* OH-terminated amorphous SiO2 (4.1 OH nm⁻²), reaction O-H* + MoO2Cl2 → O-MoO2Cl* + HCl at a full inhibitor layer of 1,3-dimethylimidazol-2-ylidene (bound by IMe + H* → C5H9N2*; 0.7 per nm²), A = 1.45 nm², P = 10 Pa: transition-state theory on rev-vdW-DF2//r2SCAN+rVV10 (remark: not checked against measurements; one patch of a glass that a learned potential made; the slab has a lower form; with estimated vibrations) Arrhenius Ea of the reaction from the adsorbed state at 400 °C 1.22 eV, log10(k/s⁻¹) from the adsorbed state at 400 °C 4.1, base-10 logarithm of the reverse rate coefficient in s⁻¹ at 400 °C 11.8, lg of the reactive collision probability at the surface at 400 °C -4.1
* OH-terminated amorphous Al2O3 (7.2 OH nm⁻²), reaction O-H* + Mo(PhEt)2 → O-Mo(PhEt)(PhEt·H)* (Mo(PhEt)2 = bis(ethylbenzene)molybdenum) at a full inhibitor layer of bis(dimethylamino)dimethylsilane (bound by SiMe2(NMe2)2 + H* → SiC4H12N* + C2H7N; 1.8 per nm²), less one molecule per cell,, A = 1.11 nm², P = 10 Pa: transition-state theory on HSE06-D3(BJ)//r2SCAN+rVV10 (remark: not checked against measurements; an unconfirmed saddle; crowded by its periodic images; one patch of a glass that a learned potential made; the slab has a lower form; with estimated vibrations) Arrhenius Ea of the reaction from the adsorbed state at 250 °C 1.82 eV, log10(k/s⁻¹) from the adsorbed state at 250 °C -5.3, log10 of the forward turnover frequency in s⁻¹ at 250 °C, neglecting the reverse reaction -7.0
* OH-terminated amorphous TiO2 (4.1 OH nm⁻²), reaction O-H* + Ru(C6H6)(chd) → O-Ru(C6H6)(chd·H)* (Ru(C6H6)(chd) = (benzene)(1,3-cyclohexadiene)ruthenium), A = 1.46 nm², P = 10 Pa: transition-state theory on optB88-vdW//r2SCAN+rVV10 (remark: r2SCAN+rVV10 missed its lab check on sticking probabilities; a lower path may exist; one patch of a glass that a learned potential made) Arrhenius Ea of the reaction from the adsorbed state at 250 °C 0.37 eV, log10(k/s⁻¹) from the adsorbed state at 250 °C 8.2, base-10 logarithm of the reverse rate coefficient in s⁻¹ at 250 °C 6.6, log10 of the forward turnover frequency in s⁻¹ at 250 °C, neglecting the reverse reaction 4.1
* bare TiN(100), reaction [C4H9O3P]H* + Hf(NMe2)4 → [C4H9O3P]Hf(NMe2)3* + HNMe2 (Hf(NMe2)4 = tetrakis(dimethylamido)hafnium) at a full inhibitor layer of butylphosphonic acid (bound by BuPO3H2 → PC4H10O3* + ½ H2; 5.6 per nm²), 1.78 nm² cell, gas at 10 Pa: transition-state theory on r2SCAN+rVV10 (remark: not checked against measurements; from a constrained structure, not a true saddle; its electronic state is in doubt; with estimated vibrations) Arrhenius Ea of the reaction from the adsorbed state at 250 °C 6.36 eV, log10 of the pre-exponential factor for the reaction from the adsorbed state in s⁻¹ at 250 °C 7.8, log10(k/s⁻¹) from the adsorbed state at 250 °C -53.4